Simulation summary

formula; symmetry; case; functional; E_vac − E_CBM [eV]
monoclinic O3 Ru1 Ti1(100) surface; P2_1/m, monoclinic; 10.4 Å thick layer; PBEsol+U; 5.20